G0W0@ωB97X-D3(BJ)//ωB97X-D3(BJ) gives gaseous ZrCpMe3 (name: (cyclopentadienyl)trimethylzirconium) (remark: not checked against measurements) a binding energy of occupied level 7 (counted from the highest, with levels of like energy grouped) of 13.5 eV, a binding energy of occupied level 8 (counted from the highest, with levels of like energy grouped) of 14.1 eV, a binding energy of occupied level 9 (counted from the highest, with levels of like energy grouped) of 17.8 eV, a binding energy of occupied level 10 (counted from the highest, with levels of like energy grouped) of 18.3 eV, a binding energy of occupied level 11 (counted from the highest, with levels of like energy grouped) of 21.0 eV and a binding energy of occupied level 12 (counted from the highest, with levels of like energy grouped) of 22.8 eV.
r²SCAN gives an N vacancy near the interface of Si4O5N2 on Si(001) (1.7 Å into the amorphous Si4O5N2 from interface 1, at a site bonded to 3 Si) (remark: one site in one model; the carrier is trapped on other atoms nearby; its rebonding leaves an atom further out short of a bond; the same calculation in HSE06 missed its lab check) a transition level above valence band of Si (+1/0) of 0.35 eV.
RPBE//rev-vdW-DF2 gives the reaction Ru(Me-amd)2(CO)2* → Ru(CH3NC(CH3)NCH2)(Me-amd)(CO)2* + H* on Ru(0001) precovered with 4.4 C2H5 per nm² (1.59 nm² cell, Me-amd: N,N'-dimethylacetamidinate) (remark: the layer rearranges into a higher form than its reference, and a lower one may exist; the search may have missed a lower arrangement of the layer) an energy of the transition state relative to the gas-phase reactant of 3.21 eV.
DD-r2SCAN gives the Mg_Si–H_i complex in beta-Si3N4 (net spin 1 μB at charge -2 and 0 μB at charge -3) (remark: one charge is never the lowest (negative U); it has rearranged away from the named sites; the pair isn't bound at some charges; one vibration describes it poorly; such values missed their lab check) a Huang Rhys factor (charge -2, from the geometry of charge -3) of 40, an effective phonon energy (charge -2, along the -2/-3 configuration coordinate) of 53 meV, a Huang Rhys factor (charge -3, from the geometry of charge -2) of 19, an effective phonon energy (charge -3, along the -2/-3 configuration coordinate) of 100 meV, an emission width at 0 K (electron capture at charge -2) of 0.46 eV and an emission width at 0 K (hole capture at charge -3) of 0.62 eV.